Simulation summary

| compound | symmetry | case | functional | remark | result |
|---|---|---|---|---|---|
| wurtzite GaN with Lu on 8.33% of the cation sites | - | (0001) film at -1% biaxial strain, one quasi-random Ga44Lu4N48 cell, single domain | LDA | not checked against measurements | C11 346 GPa; C12 152 GPa; C13 118 GPa; C33 367 GPa; C44 84 GPa |
| electron-impact ion-pair formation from gas-phase CFCl2I giving CCl2I⁺ and F⁻ | - | - | PBE0-D3(BJ)//ωB97X-D3(BJ) | not checked against measurements | thermochemical onset at 0 K 8.86 eV |
| bare (110)-oriented molybdenum surface | - | N atom (bonded to 4 Mo of the surface) of reacted NF3 (split into N (on Mo) and 3 × F (on Mo)), coverage 0.89 per nm² | r2SCAN ΔSCF on r2SCAN+rVV10 geometries | its lab check passed, but had no case like this; other products may be lower | binding energy of the N 1s photoemission line (zero at the Fermi level, calibrated using one measured line) 396.59 eV |
| zinc-blende GaAs | F-43m | F on As's site, charge +2, atom: As with 4 Ga at 2.39 to 2.49 Å, 4.7 Å from the defect | r²SCAN | - | net Bader charge on As in the ground state -0.65 e; Bader charge difference Δq of As (defective minus pristine crystal) 0.02 e |
| gas-phase NH3 activation by IrCl3 through oxidative addition to yield IrH(NH2)Cl3 | - | - | ωB97X-D3(BJ) | - | entropy of activation at 298 K and 1 bar relative to the separated reactants on the triplet path -158.9 J/(mol K); zero-point energy contribution to the activation enthalpy relative to the separated reactants on the triplet pathway -2.7 kJ mol⁻¹ |
| Ru (0001), bare | - | tetrakis(dimethylamido)hafnium adsorbed on a full inhibitor layer of butylphosphonic acid (bound by BuPO3H2 → PC4H10O3* + ½ H2; 5.7 per nm²), less one molecule per cell,, 1.57 nm² cell | r2SCAN+rVV10 | the reference layer relaxed to a lower form | d_min(N_molecule–H_inhibitor) 2.58 Å; vertical distance of the precursor's Hf above the undisturbed layer's highest heavy atom 2.6 Å; Bader net charge of the adsorbate 0.02 e |
| atomic F adsorbed on Si-terminated tetragonal MoSi2(112) precovered with 14.5 F per nm² | - | 1.24 nm² cell | r2SCAN+rVV10//rev-vdW-DF2 | the same calculation in rev-vdW-DF2 missed its lab check on clean surfaces; the surface itself rearranges; the layer has a lower arrangement that the search missed; may include a further rebuilding of the surface | chemisorption or physisorption energy (negative if bound) -5.05 eV; weakening of adsorption relative to the clean surface (positive if weaker) 0.50 eV |
| wurtzite GaN | P63mc | Pd on Ga's site, net spin 3 μB at charge 0 and 2 μB at charge -1 | r2SCAN + one-dimensional multiphonon theory with HSE06 coupling | from an extrapolated curve; depends on where the coupling is taken; such values missed their lab check badly, and real capture can be far faster | direct NMP electron capture cross section, 300 K, charge state 0 3.2e-18 cm² |
| the gas-phase dissociation Hf(NMe2)(OMe) → Hf(NMe2) + OCH3 | - | - | B2GP-PLYP-D3(BJ)//ωB97X-D3(BJ) | not checked against measurements | bond dissociation energy at 0 K 5.26 eV |
| pre-reactive complex in the gas-phase reaction of HfCl4 with Si(OCH3)(OSiH3)3 to give Hf(CH3O)Cl3 and SiCl(OSiH3)3 | - | singlet; second reactant: a molecular model of a methoxy group; surface modeled: silica | PBE0-D3(BJ)//ωB97X-D3(BJ) | not checked against measurements | H(298 K) − ΣH(free reactants, 298 K) -89.6 kJ mol⁻¹ |
| Er-doped layered hexagonal GaN (33.3% of cation sites, layers held flat) | - | stress-free, one quasi-random Ga32Er16N48 cell | GGA-PBEsol | not checked against measurements | energy relative to the wurtzite-type (B4) structure 227.2 meV per formula unit |
| transition state in the aqueous cleavage of the Sn-O bond of Sn(OH)3-OGa(OH)2(H2O) (a cluster model of an oxide of In, Ga, Zn or Sn, such as IGZO or ITO) by acid hydrolysis with H3O⁺ | - | 3 further explicit waters, etchant at 1 mol/L, hydrolysis; at this point: Sn-O breaks and H transfer | B3LYP-D4/C-PCM | - | distance between the central Sn and the leaving O 3.338 Å; magnitude of the imaginary frequency ν‡ 60 cm-1 |
| TiN | Fm-3m | A step, running along a close-packed direction and exposing a square microfacet, on N-terminated (111) terraces, unreconstructed, one layer high, from the vicinal (223) surface with terraces 12.0 Å wide, lowest-energy edge termination in PBEsol at midway chemical potentials, whose least coordinated atom is N with 3 neighbours, with 0.33 fewer N atoms per period than the crystal and its terraces would have | r2SCAN+rVV10 on rescaled PBEsol geometries | this method missed its lab check; a single point with large forces left, so relaxing it would change the energy; the unreconstructed terrace may be unstable against steps | step energy per repeat unit at the midpoint of the pure-element chemical potential limits -690 meV; step formation energy β per unit length (chemical potentials halfway between the elemental limits) -230.3 meV/Å; ledge energy per edge period in equilibrium with a pure titanium reservoir -1371 meV; ledge energy per edge period in equilibrium with a pure nitrogen reservoir -8 meV |
| Si/Ti-terminated Ti5Si3(0001) with adsorbed CNH2 | - | - | rev-vdW-DF2 | this method missed its lab check; the program warned about an electronic state | formation energy referenced to gas-phase CH4, NH3 and H2 0.22 eV |
| the reaction COOH* → CO* + OH* on Co/Si-terminated CoSi(100) | - | - | harmonic transition-state theory on RPBE//rev-vdW-DF2 | the saddle is mainly another motion than the bond's breaking | 200 °C forward rate constant, log10(k/s⁻¹) 8.0; 300 °C forward rate constant, log10(k/s⁻¹) 9.0; 400 °C forward rate constant, log10(k/s⁻¹) 9.7; base-10 logarithm of the per-site reverse rate constant in s⁻¹ at 300 °C and unit coverages -3.6 |
| Al(hfac)Cl adsorbed on Al-terminated θ-CuAl2(001) | - | hfac: hexafluoroacetylacetonate | rev-vdW-DF2 | - | r_max(C–C), adsorbate-internal bonds 1.52 Å; maximum C–F bond distance in the adsorbate 1.36 Å |
| amorphous GaZnO_x (Ga/Zn = 1/2) | - | O atom (bonded to 4 Zn; 3.12 Å from the defect) at interstitial H (charge -1; as H on metal; nearest metals Zn at 1.7 Å, Zn at 1.7 Å, Zn at 2.6 Å, Ga at 2.6 Å and Zn at 3.4 Å) | HSE06 on r2SCAN geometries | such values missed their lab check; a learned potential made the glass; usually not the lowest form at this charge | ¹⁷O NMR quadrupolar coupling parameter C_Q -1.94 MHz |
| K–Fe pair (neutral atoms, isolated) | - | lowest electronic state found, head-on collision, by centre-of-mass energy | scalar-relativistic CCSD(T) | not checked against measurements | r_min at 1 eV 2.121 Å; r_min at 3 eV 1.805 Å; r_min at 10 eV 1.469 Å; r_min at 30 eV 1.192 Å; r_min at 100 eV 0.909 Å; r_min at 300 eV 0.694 Å |
| AlSb | F-43m | P substitutional on Sb, neutral | r2SCAN + T-matrix and Boltzmann transport | this method missed its lab check | lattice thermal conductivity at room temperature for a defect concentration of 1 × 10¹⁷ cm⁻³ 62.6 W/(m K); lattice thermal conductivity at room temperature for a defect concentration of 1 × 10¹⁸ cm⁻³ 61.2 W/(m K); phononic thermal conductivity at room temperature with 1 × 10¹⁹ defects per cubic centimetre 52.1 W/(m K); lattice contribution to the thermal conductivity at room temperature with 1 × 10²⁰ defects per cm³ 30.9 W/(m K); lattice thermal conductivity κL (300 K, 1e21 defects/cm³) 12.3 W/(m K) |
| an isolated pair of neutral Sn and Re atoms | - | lowest electronic state found | scalar-relativistic r2SCAN | - | energy difference ΔE between the second-lowest and lowest electronic configurations found at a separation of 0.4 Å 0.11 eV; energy difference ΔE between the second-lowest and lowest electronic configurations found at a separation of 0.45 Å 0.58 eV; energy difference ΔE between the second-lowest and lowest electronic configurations found at a separation of 1.3 Å 0.62 eV; energy difference ΔE between the second-lowest and lowest electronic configurations found at a separation of 1.4 Å 0.24 eV; energy difference ΔE between the second-lowest and lowest electronic configurations found at a separation of 1.5 Å 0.36 eV; energy difference ΔE between the second-lowest and lowest electronic configurations found at a separation of 1.6 Å 0.12 eV |
| a parallel bilayer of boron phosphide on WS2 midway between AbA Bc and AbA Ca stacking | - | sites lettered from the bottom, anions in capitals, strained to a common lattice | rev-vdW-DF2 in Quantum ESPRESSO on VASP's geometries | not checked against measurements; sensitive to the choice of valence shells | energy relative to AbA Bc stacking 27.26 meV per unit cell |
| O vacancy with 2 N replacing 2 neighboring O near the a-SiO2/a-InGaZnO4 interface (model 2) | - | 1.2 Å into the amorphous InGaZnO4 from interface 1 | HSE | one site in one model; a metastable level; the glass itself may hold the carrier; includes a wider rearrangement of the stack; this method missed its lab check | (+2/+1) charge transition level above the VBM of amorphous InGaZnO4 0.23 eV |
| LuPd2Si2 | I4/mmm | - | HSE | not checked against measurements | AFS (sum of spin-up and spin-down) 27.4 Å⁻²; mean Fermi velocity vF 8.16 ×10⁵ m/s; N(EF) 0.354 states/(eV atom) |
| amorphous InGaZnO4 quenched at 3 K/ps | - | Zn atom (bonded to 5 O; 2.37 Å from the defect) at interstitial H (charge +1; as a hydroxyl; nearest metals Zn at 2.4 Å, Zn at 2.4 Å, In at 2.5 Å, Ga at 2.6 Å and Ga at 2.9 Å) | r²SCAN | not checked against measurements; a learned potential made the glass; includes a lasting rearrangement of the glass; without the cell's charged background, about 0.2 eV higher per unit of positive charge; with the core hole its sign may differ | initial-state Zn 1s core-level binding energy shift relative to the Zn average in the defect-free film -0.01 eV; defect-induced initial-state shift in the Zn 1s binding energy of the same atom 0.10 eV |